DFT results

## 2H-niobium(IV) sulfide [P6₃/mmc], freestanding sheet, 1 layer
rVV10 results
density of states within about 0.2 eV of the Fermi energy: 0.982 states/eV per atom

## FeCo₃(112̄0) slab [P6̄m2], 3.7 Å film
revPBE results
density of states within about 0.2 eV of the Fermi energy: 1.135 states/eV per atom
maximum site-projected spin moment: 2.849 Bohr magnetons

## rocksalt lanthanum monotelluride(001) slab [Fm3̄m], 19.5 Å film
RPBE results
density of states within about 0.2 eV of the Fermi energy: 0.652 states/eV per atom

## TaTiSi₂(100) slab [Cmmm], 8.9 Å film
DFT (r2SCAN) results
remark: doubtful
density of states within about 0.2 eV of the Fermi energy: 0.712 states/eV per atom